{"formula": "Sn₂CdSrO₆", "sg": "R3, No. 146", "xc": "r2SCAN", "volume per atom [A^3/atom]": 13.9}
{"formula": "Sc₂S₃", "sg": "C2/m, No. 12", "case": "-2.25% uniaxial strain along [010]", "xc": "PBEsol", "volume per atom [A^3/atom]": 20.4}